r2SCAN ΔSCF on r2SCAN+rVV10 geometries gives an F atom (bonded to B, and to Al of the surface; one of 2 alike) of intact adsorbed BF3 on a-Al2O3 (7.2 F/nm²) (at a coverage of 0.90/nm²) (remark: its lab check passed, but had no case like this; one small patch, and a learned potential made the glass; the surface is metastable, as it has a lower form; a bond of the surface opens) a F 1s core-electron binding energy (CEBE) from the adsorbate-free substrate's vacuum level on a scale anchored to one measured line of 693.52 eV.